transition-state theory on ωB97M-V//r2SCAN+rVV10 run on non-crystalline SiO2 with 4.1 surface OH groups per square nanometer, reaction O-H* + MoO2Br2 → O-MoO2Br* + HBr, cell footprint 1.45 nm², gas pressure set to 10 Pa (remark: r2SCAN+rVV10 missed its lab check on sticking probabilities; one patch of a glass that a learned potential made; the slab has a lower form) finished: base-10 logarithm of the per-site net rate in s⁻¹ at 150 °C, assuming no competing reactions = -1.0, base-10 logarithm of the per-site net rate in s⁻¹ at 250 °C, assuming no competing reactions = -1.1, base-10 logarithm of the per-site net rate in s⁻¹ at 350 °C, assuming no competing reactions = -1.1, base-10 logarithm of the per-site net rate in s⁻¹ at 450 °C, assuming no competing reactions = -1.1